Computed values

Crystal; Symmetry; Case; Functional; Remark; Result
bare monoclinic HfO2(-111); -; etch step ClF3(g) → ClF (on 1 O) + 2 F (each on 1 Hf) (ClF3 breaking its Cl-F bond), 1.31 nm² cell; r2SCAN+rVV10; not checked against measurements; "ΔE_ads before reaction (negative if bound) -1.28 eV; reaction energy from the separated reactants to the product -3.93 eV"
freestanding (100)-oriented film of TiO2 in the α-PbO2 structure (Pbcn, 2 cation layers thick); -; indices in the a, b, c = 4.5, 5.5, 4.9 Å setting, adsorbate-free; r2SCAN on r2SCAN+rVV10 geometries; "not checked against measurements; the film left that phase as it relaxed, and what it became depends on the search"; "slab energy in excess of the bulk crystal divided by the total area of both surfaces 1.367 J m-2; magnitude of the vacuum potential step across the slab 0.00 eV"
aqueous [Ta(C2O4)(OH)4]⁻; -; "distorted octahedral, singlet, ligand bound by 2 carboxyl O; ligand, in any protonation state: oxalate"; B3LYP-D4/C-PCM with no outer waters; -; "O-H bond distance (most positive H) 0.969 Å; zero-point energy 202.5 kJ mol⁻¹; Ta coordination number 6"
gaseous MoCl2(NH2)3; -; -; PBE0-D3(BJ); -; "dipole moment μ 1.87 D; energy of the highest-lying occupied molecular orbital -6.73 eV; calculated HOMO-LUMO energy gap 3.83 eV; ZPE 213.7 kJ mol⁻¹; standard absolute molar entropy, 298 K 397 J/(mol K); calculated harmonic wavenumber of the strongest IR absorption band 538 cm⁻¹"
clean Si-terminated RhSi(100) surface (MnP-type structure); -; termination with the outermost layer 0.73 Å above the (Si) layer beneath it, primitive surface unit cell; DFT (r2SCAN); -; top interlayer relaxation Δd_12 (negative = contraction) 25.3 %
clean TiN(100); -; "(2,4-dimethylpentadienyl)(ethylcyclopentadienyl)ruthenium adsorbed on a full inhibitor layer of butanal (bound by butanal → C4H7O* + ½ H2; 5.6 per nm²), less one molecule per cell,, 10 Pa gas pressure, 1.78 nm² cell"; transition-state theory on rev-vdW-DF2//r2SCAN+rVV10; "not checked against measurements; with estimated vibrations"; log₁₀ of the equilibrium fractional surface coverage of the undissociated molecule at 250 °C, reactions excluded -10.3
gas-phase dissociation SiPhCl3⁻ → SiCl3⁻ + Ph; -; -; ωB97M-V//ωB97X-D3(BJ); not checked against measurements; dissociation energy (T = 0 K) 1.77 eV
third transition state in the aqueous cleavage of the Si-O bond of Si(OH)-O at a corner of the prism Si6O9, on the edge between its two triangles, whose other corners bear H (a cluster model of SiO2) by water; -; "3 further explicit waters, in pure water, associative path; at this point: Si-O breaks and 2 H transfers"; ωB97M-V/SMD//B3LYP-D4; -; "Si-O WBO (bond to leaving group) 0.31; charge of the central Si in Knizia's intrinsic atomic orbital scheme 1.87 e; q_IAO(leaving O) -0.95 e"
SiH3OC(CH3)(CHC(CH3)(O))(ads) → acac(ads) + SiH3(ads) on CoSi(100) (Co/Si-terminated); -; acac: acetylacetonate; RPBE//rev-vdW-DF2; "a lower, chelated state may have been missed; it probably has a faster way to split"; barrier height from the adsorbed reactant to the transition state 1.10 eV
CF4 adsorbed on fluorinated α-Al2O3(0001), with 15.3 bridging F per nm²; -; coverage 0.73 per nm², intact; HSE06-D3//r2SCAN+rVV10; not checked against measurements; E_ad (negative values indicate attraction to the surface) -0.15 eV
Ia-3 phase of In2O3 with zirconium incorporated at 3.12% of its indium sites (9.5×10²⁰ dopants per cm³); -; neutral dopant in a periodic supercell, site coordinated by 6 O, undoped r2SCAN lattice parameters, site symmetry 2, without SOC; HSE06 on r2SCAN geometries; not checked against measurements; calculated host E_g without dopants 2.587 eV
methylated amorphous SiO2 as a model for SiOCH, with 2.8 Si–CH3 nm⁻² and 1.4 OH nm⁻²; -; butanoic acid adsorbed, 1.45 nm² periodic slab model; r2SCAN+rVV10; "one patch of a glass that a learned potential made; the slab may have a lower form"; "change in the surface-normal dipole moment per cell on adsorption, positive if its positive end is on the vacuum side 0.10 e Å; zero-point energy correction to the adsorption energy 0.06 eV; ΔS_ads (harmonic, 250 °C, 1 bar) -187 J/(mol K)"
beta-Si3N4; P63/m; interstitial Mg, charge +2; DFT (PBEsol); -; distance between Mg and its 6 nearest N neighbours 2.39 Å
the gas-phase ion-pair formation e⁻ + SeMe(NHMe) → SeMe⁻ + NHMe⁺ (rearranged) + e⁻; -; -; ωB97M-V//ωB97X-D3(BJ); not checked against measurements; 0 K thermochemical threshold energy 6.47 eV
amorphous InZnO_x (In/Zn = 1/5); -; "O atom (bonded to 1 In and 3 Zn; 3.96 Å from the defect) at an O vacancy holding two H (charge 0; as two H on metals; the missing O was bonded to 1 In and 3 Zn; nearest metals Zn at 2.0 Å, Zn at 2.1 Å, In at 2.4 Å, Zn at 2.6 Å and Zn at 2.6 Å)"; DFT (r2SCAN); "not checked against measurements; a learned potential made the glass; with the core hole its sign may differ"; "initial-state O 1s core-level binding energy shift relative to the O average in the defect-free film 0.24 eV; initial-state O 1s core-level binding energy shift relative to the same atom in the defect-free structure 0.10 eV"
LuNiSn4; Cmmm, orthorhombic; DFT-r2SCAN optimised structure, a_0 < c_0 < b_0; hybrid DFT (HSE06); -; "resistivity–mean free path product for transport along a, constant-λ approximation 13.3 ×10⁻¹⁶ Ω m²; ρλ along the b axis at constant λ 51.9 ×10⁻¹⁶ Ω m²; (ρ₀λ)_c, constant mean free path 17.0 ×10⁻¹⁶ Ω m²; ρ·λ (constant-MFP model, with ρ taken as 3/Tr σ) 19.5 ×10⁻¹⁶ Ω m²"
CCHCCHO(ads) → CCHCCO(ads) + H(ads) on the Ru(10-11) surface; -; -; RPBE//rev-vdW-DF2; not checked against measurements; surface reaction energy ΔE, each adsorbate in its own cell -0.17 eV
AlF3 adspecies on the Al termination of Al3Ta(110); -; -; RPBE//rev-vdW-DF2; the same calculation in rev-vdW-DF2 missed its lab check; "adsorption energy, with more negative values meaning stronger binding -1.81 eV; formation energy w.r.t. Al(s) + HF(g) + H2(g) -5.32 eV"
amorphous multicomponent oxide with In, Ga and Zn cations in a mole ratio of 3:1:1; -; "O atom (bonded to 2 In and 1 Ga; 3.89 Å from the defect) at an O vacancy holding two H (charge 0; as two H on metals; the missing O was bonded to 1 In and 3 Zn; nearest metals Zn at 1.9 Å, Zn at 2.1 Å, In at 2.1 Å, Zn at 2.8 Å and Zn at 3.3 Å)"; LAK on r2SCAN geometries; "such values missed their lab check; a learned potential made the glass"; NQCC C_Q for ¹⁷O -3.64 MHz
Nb; Im-3m; Mo migration by the vacancy mechanism, path: the lowest for long-range travel, on Nb's site, paired with a vacancy of Nb; DFT (PBEsol); "this method makes the host too soft in shear; a rival form or path lies close; an unconfirmed saddle; this method missed its lab check"; "rate of change of the diffusion barrier with equibiaxial tensile strain in the (110) plane, lowest value over orientations -56 meV/%; rate of change of the diffusion barrier with equibiaxial tensile strain in the (110) plane, highest value over orientations 55 meV/%; slope of the hopping barrier versus tensile strain for uniaxial loading along [100] -1 meV/%"
the gas-phase dissociative electron attachment e⁻ + BCl(NH2) → BCl + NH2⁻; -; -; PBE0-D3(BJ)//ωB97X-D3(BJ); not checked against measurements; 0 K thermochemical threshold energy 3.78 eV
NiAl; Pm-3m, cubic; free-standing wire, 0.46 nm across and running along [100],, 4-atom Al2Ni2 repeat unit; RPBE on rescaled r2SCAN geometries; "the relaxation wasn't fully converged; its moments gain little, and may vanish with more k-points"; Fermi-level DOS per atom 1.04 states/(eV atom)
the gas-phase dissociative ionization e⁻ + GaHMe2 → GaHMe + CH3⁺ + 2 e⁻; -; -; r2SCAN-D4//ωB97X-D3(BJ); not checked against measurements; 0 K thermochemical threshold energy 13.14 eV
clean Co(0001) surface; -; "surface Co atom (bonded to H and 9 Co, and to Si of the adsorbate; 0.1 Å above the adsorbate-free surface's top heavy atom; one of 3 alike) beside reacted SiH3(NiPr2) (split into C6H15NSi (on Co) and 2 × H (on Co)), coverage 1.19 × 10¹⁴ cm⁻²"; r2SCAN ΔSCF on r2SCAN+rVV10 geometries; "its lab check passed, but had no case like this; its calibration, in a metal, may not carry over; other products may be lower; about the mean of a spin-split line"; Co 2p3/2 binding energy (referenced to the Fermi level, calibrated to one measured line) 778.37 eV
amorphous multicomponent oxide with In, Ga and Zn cations in a mole ratio of 10:1:1; -; "In atom (bonded to 4 O; to 5 O without the defect; 2.14 Å from the defect) at an O vacancy holding one H (charge -1; as H on metal; the missing O was bonded to 3 In; nearest metals Ga at 1.6 Å, In at 2.1 Å, In at 2.1 Å, In at 2.2 Å and In at 3.9 Å)"; LAK on r2SCAN geometries; "such values missed their lab check, which had only other elements; a learned potential made the glass; it may ionize in a larger cell; metals trap two of the electrons, and in HSE06 such forms are almost never as stable as charge +1"; C_Q (e²qQ/h) of ¹¹⁵In 208 MHz
dissociation of Ru(PH3)⁺ into Ru⁺ and PH3 in the gas phase; -; -; ωB97M-V//ωB97X-D3(BJ); "not checked against measurements; an atom's spin-orbit lowering may be too small"; dissociation energy (T = 0 K) 1.88 eV
acetylacetone (enol) adsorbed on hydroxylated wurtzite ZnO(0001), with 5.6 bridging OH per nm²; -; intact molecule, surface coverage 0.92 nm^-2; r2SCAN+rVV10; "not checked against measurements; the slab has an unscreened polarization field; at best metastable, as a reacted form is lower in r2SCAN+rVV10; a bond of the surface opens"; E_ad (negative values indicate attraction to the surface) -1.47 eV
HfN; Fm-3m, cubic; F bound to the N vacancy, F uptake from HF with H2 evolution, at a site bordered by 6 Hf, counting the cost of creating the vacancy by moving one N to its elemental phase; DFT (r2SCAN); not checked against measurements; "solution energy without ZPE correction 4.09 eV; zero-point-corrected energy of solution ΔE_sol 4.00 eV"
O vacancy near the nitrided SiO2/4H-SiC interface (polar faces); -; 0.9 Å into the amorphous SiO2 from interface 1, the Si face, (0001), of 4H-SiC against nitrided SiO2; HISS; "one site in one model; a metastable level in HSE06; the same calculation in HSE06 missed its lab check"; "trap energy E_T − E_V for the +2/+1 transition, with E_V of 4H-SiC 0.80 eV; trap energy E_T − E_V for the +1/0 transition, with E_V of 4H-SiC 0.34 eV"
isolated neutral Y–Ag diatomic system; -; state: lowest found, ratio: interaction energy / unscreened nuclear repulsion energy; scalar-relativistic r2SCAN; not checked against measurements; "ratio of the interatomic potential to the unscreened nuclear Coulomb repulsion at 1.3 Å 0.00259; ratio of the interatomic potential to the unscreened nuclear Coulomb repulsion at 1.4 Å 0.00182; ratio of the interatomic potential to the unscreened nuclear Coulomb repulsion at 1.5 Å 0.00127; ratio of the interatomic potential to the unscreened nuclear Coulomb repulsion at 1.6 Å 0.000878; ratio of the interatomic potential to the unscreened nuclear Coulomb repulsion at 1.8 Å 0.000391; ratio of the interatomic potential to the unscreened nuclear Coulomb repulsion at 2 Å 0.000123"
subsurface O interstitial at the Al-terminated θ-CuAl2(001) surface; -; O coverage 5.5 atoms/nm² (4 per cell), most weakly bound atom at its most stable site 2.15–4.3 Å below the surface, the rest staying adsorbed; r2SCAN+rVV10 on rescaled rev-vdW-DF2 geometries; the same calculation in rev-vdW-DF2 missed its lab check on pure metals; ΔE vs. O(ads) 1.17 eV
amorphous InGaZnO4; -; "Zn atom (bonded to 4 O; 3.66 Å from the defect) at an O vacancy holding one H (charge +1; as H on metal; the missing O was bonded to 3 In and 1 Ga; nearest metals In at 2.2 Å, Ga at 2.3 Å, In at 2.3 Å, In at 2.7 Å and Ga at 3.6 Å)"; LAK on r2SCAN geometries; "such values missed their lab check; a learned potential made the glass"; C_Q(⁶⁷Zn) 18.0 MHz